Simulation summary

Task: estimate the r²SCAN result for the (100) surface of Rb2PdH4 (P42/mnm) (11.6 Å film).
Answer: specific surface energy 0.21 J/m2

Task: estimate the MACE-MPA-0 (machine-learned potential) result for a (001) slab of Ba2AuO4 (I4/mmm) (6.4 Å thick film).
Answer: specific surface energy 0.49 J/m2

Task: estimate the revTPSS result for a (100) slab of Pb4SnSSe4 (I4/m) (19.1 Å thick film) (remark: doubtful: it includes the strain energy of another functional's geometry).
Answer: specific surface energy 0.32 J/m2

Q: What does LDA give for a (110) slab of CaYCu2Ga4 (Amm2) (3.6 Å thick film) (remark: doubtful: it includes the strain energy of another functional's geometry)?
A: The specific surface energy is 1.39 J/m2.

Q: What does LDA give for the (100) surface of YAgS2 (P2/m) (6.5 Å film) (remark: doubtful: it includes the strain energy of another functional's geometry)?
A: The specific surface energy is 0.48 J/m2.

Q: What does AM05 give for a (100) slab of Nb5Bi (Cmmm) (9.2 Å thick film) (remark: doubtful: it includes the strain energy of another functional's geometry)?
A: The specific surface energy is 1.94 J/m2.

Task: estimate the GGA-PBEsol result for the (010) surface of TiVO4 (P21/m) (5.5 Å film).
Answer: specific surface energy 0.27 J/m2

Task: estimate the MS-PBEl result for the (101) surface of Hf5Ru4In (P4/mmm) (9.4 Å film) (remark: doubtful: it includes the strain energy of another functional's geometry).
Answer: specific surface energy 2.47 J/m2

Q: What does vdW-DF-cx give for the (110) surface of PdCu2Al (F-43m) (4.2 Å film) (remark: doubtful: it includes the strain energy of another functional's geometry)?
A: The specific surface energy is 1.91 J/m2.

Q: What does r²SCAN give for the (110) surface of SrNiIn4 (Cmcm) (8.6 Å film)?
A: The specific surface energy is 0.86 J/m2.

Q: What does WC give for a (010) slab of FeSbSe (P21/c) (6.0 Å thick film) (remark: doubtful: it includes the strain energy of another functional's geometry)?
A: The specific surface energy is 1.18 J/m2.

Task: estimate the HSE result for a (110) slab of TiRu3RhAl3 (P4mm) (6.4 Å thick film) (remark: doubtful: it includes the strain energy of another functional's geometry).
Answer: specific surface energy 2.55 J/m2

Task: estimate the LDA result for a (010) slab of TaWN2 (Cmc21) (8.7 Å thick film) (remark: doubtful: it includes the strain energy of another functional's geometry).
Answer: specific surface energy 2.90 J/m2

Task: estimate the PET-MAD-S 1.6 (machine-learned potential) result for a (110) slab of monoclinic V6C5 (C2/m) (12.5 Å thick film).
Answer: specific surface energy 2.90 J/m2

Q: What does PET-MAD-S 1.6 (machine-learned potential) give for a (11-20) slab of GaB2P2Sb (P3m1) (7.2 Å thick film)?
A: The specific surface energy is 0.93 J/m2.

Q: What does GGA-PBEsol give for a (110) slab of MgHgS2 (Pmc21) (10.6 Å thick film)?
A: The specific surface energy is 0.38 J/m2.